First-principles data

| crystal | space group | functional | density of states at the Fermi level with spin-orbit coupling [per eV per atom] | E_coh with spin-orbit coupling [eV per atom] |
|---|---|---|---|---|
| TiTa4S8 | P63/mmc | r2SCAN | 0.32 | 5.84 |
| VNi5Pt2 | Pbam | r2SCAN | 1.21 | 4.94 |